DFT results

When a neutral vacant Hf site in trigonal Cr1 Hf1 N3 Ti1 in P3m1 (24-atom simulation cell) is calculated with M06-SX (remark: not the ground state; doubtful), the net spin magnetization integrated over the cell is 10 Bohr magnetons.
We ran r²SCAN+rVV10 on the (110) surface plane of cubic iron disilicide (FeSi₂) in Fm3̄m (slab thickness = 7.6 Å) (remark: doubtful: it includes the strain energy of another functional's geometry) and found that its surface energy γ is 1.89 J m-2.
We ran HSE06 on a thin film exposing the (110) face of Al1 Cu1 Mn1 Pt1 (~11 Å thick, outermost Al replaced by Ga) and found that its theoretical band gap Eg is 0.00 eV.
We ran MACE-MPA-0 (machine-learned potential) on a neutral vacant Se site (next to 4 Zn) in tetragonal Mg1 Se3 Zn2 in I4̄m2 (30-atom supercell, elemental reference states) and found that its ΔEf is 3.59 eV.